First-principles data

HSE06 hybrid DFT gives potassium peroxide (space group Cmce, orthorhombic) an optical absorption threshold at 10 per micron of 4.968 eV, a reflectance R at λ = 589 nm of 4.953 %, an index of refraction n for 589 nm light of 1.573, an Im(ñ) at 589 nm of 0.000, an index of refraction n for 193 nm light of 1.676 and an Im(ñ) at 193 nm of 0.129.

DFT-LDA predicts that chalcopyrite CuBSe$_2$ has an E$_{form}$ of -0.1 eV/atom.

N12-SX gives Sr$_2$MnZnO$_2$SeS (space group P3m1, trigonal) ((1,1) superlattice) a magnetic moment per atom of 0.6 μB/atom.

MACE-MPA-0 (machine-learned potential) predicts that ordered InSe$_{0.5}$S$_{0.5}$ (space group P4/mmm, tetragonal) ((3,3) superlattice) has an E$_{form}$ of -0.4 eV/atom.

HSE06 hybrid DFT gives Al$_2$Ga$_2$Se$_3$STe$_2$ (space group Cm, monoclinic) ((1,1) superlattice) a mass density of 4.205 g/cc, an average nearest-neighbor distance of 2.408 angstrom, a lattice parameter a of 12.78 angstrom, a unit-cell parameter b of 7.258 angstrom, a c lattice constant of 7.311 angstrom and a lattice angle β of the conventional cell of 123.3 °.

SevenNet-0 (machine-learned potential) predicts that Y2NiRh (space group Pmmn) (2 + 2 superlattice) has a bulk modulus B$_0$ of 89 GPa.

DFT (PBEsol) predicts that Cs$_2$BaSrSb$_2$ (space group Pmma, orthorhombic) ((2,2) superlattice) has an E$_{form}$ of -0.8 eV/atom.

r2SCAN meta-GGA predicts that SrPd$_2$Ga (space group Pmmn, orthorhombic) has a V/N of 22 Å3/atom.

PBEsol+DMFT gives a sheet of Ni3GaTe2 a maximum PM-phase persistent d-shell moment of 0.080 μB, a maximum short-time (τ = 0) d-shell moment of 0.997 μB and a quasiparticle mass enhancement of 1.319.

MACE-MPA-0 (machine-learned potential) predicts that manganese selenide (space group P6$_3$/mmc, hexagonal) (remark: not the ground state) has an E$_{form}$ of -0.4 eV/atom. As measured, MnSe (cubic, Fm-3m) has a formation enthalpy of -155.6 kJ/mol (298 K).

TPSS predicts that SrRhNiBiSb (space group P4/nmm, tetragonal) ((1,1) superlattice) has an electronic density of states near the Fermi level (within about 0.4 eV) of 0.651 states/eV per atom.

r2SCAN meta-GGA gives CsRbBr2Cl4 (space group P-3m1) (3 + 3 superlattice) a V/N of 32 Å3/atom.